Simulation summary

* anti-Ruddlesden-Popper Ca4Sb2O (space group I4/mmm), +0.8% biaxial strain in the (001) plane: PBEsol strain normal to the (001) plane -0.471 %
* Cr2MgO4 (space group I41/amd, no. 141), (001) in-plane biaxial strain of +3%: r2SCAN strain normal to the (001) plane -4.254 %
* HfZrO4 (space group P-4m2, no. 115), (001) in-plane biaxial strain of -2%: PBEsol strain normal to the (001) plane 0.961 %
* NbN (space group I41md, no. 109), (001) in-plane biaxial strain of -2.25%: PBE strain normal to the (001) plane 1.079 %
* HfO2 (space group P42/nmc, no. 137), (001) in-plane biaxial strain of -2.4%: PBEsol strain normal to the (001) plane 1.179 %
* Cu3NbTi (space group I4mm, no. 107), (001) in-plane biaxial strain of +0.5%: PBEsol strain normal to the (001) plane -0.681 %
* ZrHfGe2O8 (space group I-4, no. 82), (001) in-plane biaxial strain of -1%: PBE strain normal to the (001) plane 0.908 %
* NaBiTi2O6 (space group P4mm), +0.5% biaxial strain in the (001) plane: LDA strain normal to the (001) plane -0.814 %
* Al6TaTi (space group P4/mmm, no. 123), (001) in-plane biaxial strain of -1%: PBE strain normal to the (001) plane 0.391 %
* Mo2W2GeSi7 (space group P4mm, no. 99), (001) in-plane biaxial strain of -1.2%: r2SCAN strain normal to the (001) plane 0.453 %
* TaNbCN (space group P4/mmm), -2.4% biaxial strain in the (001) plane: r2SCAN strain normal to the (001) plane 1.015 %
* WSe3 (space group P4/mbm), +0.75% biaxial strain in the (001) plane: PBE+D3(BJ) strain normal to the (001) plane -0.318 %
* BaMn2As2 (space group I4/mmm), -1% biaxial strain in the (001) plane: PBEsol strain normal to the (001) plane 0.939 %
* Ca2Rb2AsSb (space group P4mm, no. 99), (001) in-plane biaxial strain of +0.5%: PBEsol strain normal to the (001) plane -0.437 %
* Mn2CaBaO6 (space group P4/mmm, no. 123), (001) in-plane biaxial strain of +0.5%: PBE (remark: not the ground state) strain normal to the (001) plane -0.360 %
* stannite HgCu2SiTe4 (space group I-42m, no. 121), (001) in-plane biaxial strain of -1.2%: PBEsol strain normal to the (001) plane 1.540 %
* Au8O3S (space group P-42m, no. 111), (001) in-plane biaxial strain of +1.6%: PBEsol strain normal to the (001) plane -2.940 %
* Ni6FeMn (space group P4/mmm, no. 123), (001) in-plane biaxial strain of +1.2%: PBE strain normal to the (001) plane -1.325 %
* Al8Mn4La (space group I4/mmm, no. 139), (001) in-plane biaxial strain of -0.75%: PBEsol strain normal to the (001) plane 0.296 %
* SnZr2SiO8 (space group I-4m2, no. 119), (001) in-plane biaxial strain of -1%: PBE strain normal to the (001) plane 0.700 %
* CuAu-I-type Ga2SbAs, (001) in-plane biaxial strain of +1%: PBE strain normal to the (001) plane -0.885 %
* CrBaO2 (space group P4/mmm, no. 123), (001) in-plane biaxial strain of -2%: PBE strain normal to the (001) plane 1.907 %
* In2CO (space group P4/mmm), -1% biaxial strain in the (001) plane: PBE strain normal to the (001) plane 0.781 %
* WTeMo2O12 (space group I4mm, no. 107), (001) in-plane biaxial strain of +1%: PBE strain normal to the (001) plane -0.257 %
* rutile NiF2 (space group P42/mnm, no. 136), (001) in-plane biaxial strain of +2.4%: PBEsol strain normal to the (001) plane -2.173 %
* Cu2SiO4 (space group I41/amd), +1.6% biaxial strain in the (001) plane: PBE strain normal to the (001) plane -5.166 %
* SnGeS2 (space group Cm, no. 8), (001) in-plane biaxial strain of -0.75%: LDA strain normal to the (001) plane 0.671 %
* Cu2CaSrO4 (space group P4/mmm, no. 123), (001) in-plane biaxial strain of +1%: PBEsol (remark: doubtful) strain normal to the (001) plane -0.488 %
* SnTiSr2O6 (space group I4/m, no. 87), (001) in-plane biaxial strain of -1.2%: PBE strain normal to the (001) plane 0.901 %
* PbZrO3 (space group P4mm), +2% biaxial strain in the (001) plane: PBEsol strain normal to the (001) plane -1.735 %
* Pd2Co3 (space group R-3m), +1.6% biaxial strain in the (001) plane: PBEsol strain normal to the (001) plane -1.018 %
* NiCoFe2 (space group P4/mmm, no. 123), (001) in-plane biaxial strain of -1.5%: PBE strain normal to the (001) plane 2.817 %